Calculated properties

Compound  Space group  Case  Method  Remark  Result
SiC  P63mc  Sc on Si's site at the triple Shockley stacking fault (5,3) on (0001), 4H polytype, Zhdanov numbers counted towards the Si face, charge -1, relative to its cubic site in the bulk on the polar fault's lower-energy side  PBEsol on rescaled r2SCAN geometries (VASP)  not checked against measurements; uncertain by about 0.01 eV from the potential step across the fault  site energy at 0.9 Å from the fault center toward the anion face (cubic stacking) 0.290 eV; segregation energy in a hexagonally stacked layer 1.6 Å from the fault centre towards the cation face 0.293 eV; E_site at d = 4.1 Å from the fault center (cation-face side, cubic layer) 0.086 eV
GaAs  F-43m  Sn on As's site at the extrinsic stacking fault on (111), charge -1, relative to its site in the bulk on the polar fault's lower-energy side  PBEsol on rescaled r2SCAN geometries (VASP)  not checked against measurements; uncertain by about 0.005 eV from the potential step across the fault  E_site at d = 1.2 Å from the fault center (cation-face side, cubic layer) 0.006 eV; relative defect energy ΔE at a hexagonal (h) site 2.0 Å from the fault mid-plane towards the anion-polar face -0.005 eV
Ge  Fd-3m, cubic  S on Ge's site at the intrinsic stacking fault on (111), net charge 0, measured from its energy on the bulk site  HSE06 on r2SCAN geometries (VASP)  not checked against measurements; the reference site may not be converged; a lower structure may be missing  E_site at d = 0.4 Å from the fault center (hexagonal layer) -0.280 eV; E_site at d = 2.9 Å from the fault center (hexagonal layer) -0.338 eV